Simulation summary

formula  symmetry  case  method  remark  result  experimental value
rhombohedral KNbO3  -  -2.4% uniaxial strain along [11-20]  GGA-PBE  -  lowest optical phonon at the zone centre (negative if imaginary) 141.9 cm⁻¹  -
InGaSeTe  R3m, no. 160  -1.2% biaxial strain in the (0001) plane  PET-OMat-S+D3(BJ) (machine-learned potential)  -  lowest optical phonon at the zone centre (negative if imaginary) 36.48 cm⁻¹  -
beta-cristobalite SiO2  Fd-3m, no. 227  -  PET-OMAD-S+D3(BJ) (machine-learned potential)  -  lowest optical phonon at the zone centre (negative if imaginary) -95.88 cm⁻¹  -
1T-TiSe2  P-3m1  -1.6% biaxial strain in the (0001) plane  rev-vdW-DF2  -  lowest optical phonon at the zone centre (negative if imaginary) 138.3 cm⁻¹  -
GeSi3  Imm2, no. 44  +0.5% biaxial strain in the (010) plane  GFN1-xTB (tight binding)  -  lowest optical phonon at the zone centre (negative if imaginary) 68.57 cm⁻¹  -
AsPTe3  C2/m, no. 12  -  PBE+D3(BJ)  -  lowest optical phonon at the zone centre (negative if imaginary) 49.59 cm⁻¹  -
scandium aluminum nitride (Sc5Al3N8)  R-3m, no. 166  -  SevenNet-l3i5+D3(BJ) (machine-learned potential)  -  lowest optical phonon at the zone centre (negative if imaginary) 78.33 cm⁻¹  -
GeSSe  -  atomically thin sheet, on the lattice of SnSSe  PET-OMat-S (machine-learned potential)  -  lowest optical phonon at the zone centre (negative if imaginary) 118.3 cm⁻¹  -
rubidium copper selenide (Rb5CuSe3)  P-62m, no. 189  +3% biaxial strain in the (11-20) plane  PET-OMat-S (machine-learned potential)  -  lowest optical phonon at the zone centre (negative if imaginary) 30.08 cm⁻¹  -
zinc-blende HgTe  -  -1.6% uniaxial strain along [110]  Stillinger-Weber (force field)  -  lowest optical phonon at the zone centre (negative if imaginary) 171.1 cm⁻¹  -
AgMgHBr2  P2/m, no. 10  -  MACE-MPA-0 (machine-learned potential)  -  lowest optical phonon at the zone centre (negative if imaginary) 12.97 cm⁻¹  -
SiCl3  C2/m  -  rev-vdW-DF2  -  lowest optical phonon at the zone centre (negative if imaginary) 26.97 cm⁻¹  -
Mn-Fe compound MnFe  P4/mmm, no. 123  -4.5% biaxial strain in the (100) plane  DFT-LDA  doubtful  lowest optical phonon at the zone centre (negative if imaginary) 188.6 cm⁻¹  -
SiGe  P3m1  -  GGA-PBE  -  lowest optical phonon at the zone centre (negative if imaginary) 61.62 cm⁻¹  -
Sc-Zr-V compound ScZr2V  Pmm2, no. 25  -  PET-OMat-S (machine-learned potential)  -  lowest optical phonon at the zone centre (negative if imaginary) 72.97 cm⁻¹  -
matlockite (PbFCl)  P4/nmm  -  r²SCAN  -  lowest optical phonon at the zone centre (negative if imaginary) 42.78 cm⁻¹; mean electronic relative permittivity 4.288; long-wavelength refractive index (mean over directions) 2.071; birefringence (extraordinary less ordinary index) -0.127  refractive index 2.1 (matlockite, at 589 nm)